{"formula": "cubic lead telluride", "sg": "Fm-3m", "case": "cell parameters taken from CaTe", "xc": "DFT-PBEsol", "average nearest-neighbor distance [Å]": 3.146, "average distance from the Pb site to its 6 nearest neighbors [Å]": 3.146}
{"formula": "rutile-type silica", "case": "uniaxial strain ∥ [100]: +2%, transverse dimensions constant", "xc": "DFT-PBEsol", "average nearest-neighbor distance [Å]": 1.766, "minimum first-shell distance around Si [Å]": 1.766, "longest Si–X distance (X = first-shell neighbor) [Å]": 1.836}
{"formula": "cubic RuWMo2", "sg": "Fm-3m", "case": "cell parameters taken from TaWMo2", "xc": "DFT-PBEsol", "average nearest-neighbor distance [Å]": 2.743, "average distance from the Ru site to its 8 nearest neighbors [Å]": 2.743}
{"formula": "antiperovskite potassium auride oxide", "case": "-1.5% equibiaxial strain in (001), other strain components zero", "xc": "DFT-r2SCAN", "average nearest-neighbor distance [Å]": 2.796, "minimum first-shell distance around K [Å]": 2.575, "longest K–X distance (X = first-shell neighbor) [Å]": 2.614}